r²SCAN predicts that Cu substituting for Si at the Σ7 (321)[-111] symmetric tilt grain boundary in diamond-cubic Si (substituting for Si 2.2 Å from the boundary plane, charge 0, one solute atom per 1.66 nm²) (remark: not checked against measurements) has an energy of the segregated solute minus that of the solute on a substitutional site in bulk Si of -0.94 eV.